First-principles data

Formula & Case & Functional & Remark & Result \\
\hline
interstitial H in amorphous In-Ga-Zn oxide (In:Ga:Zn = 1:1:4) & 156-atom sample no. 3 & HSE06 (relaxed in HSE06) + transition-state theory with r²SCAN prefactors & a learned potential made the glass; the activation energy is too high, to judge by measurements & activation energy for defect diffusion (charge +1, 100–400 °C) 1.05 eV; Arrhenius pre-exponential of the diffusivity as log10(D$_{0}$ in cm²/s), q = +1, T = 100–400 °C -1.9 \\
interstitial H in amorphous In-Ga-Zn oxide (In:Ga:Zn = 5:1:3) & mean over samples & DD-PBE0 + transition-state theory with r²SCAN prefactors & a learned potential made the glass; the activation energy is too high, to judge by measurements & activation energy for defect diffusion (charge +1, 100–400 °C) 1.39 eV \\
H at an interstitial site in amorphous In-Zn oxide (In:Zn = 1:3 at. ratio) & simulation cell of 153 atoms, sample ID 7 & HISS + transition-state theory with r²SCAN prefactors & a learned potential made the glass; the activation energy is too high, to judge by measurements & activation energy for defect diffusion (charge +1, 100–400 °C) 1.46 eV; Arrhenius pre-exponential of the diffusivity as log10(D$_{0}$ in cm²/s), q = +1, T = 100–400 °C 0.1 \\
H at an interstitial site in amorphous In-Ga oxide (In:Ga = 2:1 at. ratio) & simulation cell of 180 atoms, sample ID 8 & HSE06 (relaxed in HSE06) + transition-state theory with r²SCAN prefactors & a learned potential made the glass; the activation energy is too high, to judge by measurements & activation energy for defect diffusion (charge +1, 100–400 °C) 1.35 eV; Arrhenius pre-exponential of the diffusivity as log10(D$_{0}$ in cm²/s), q = +1, T = 100–400 °C -1.2 \\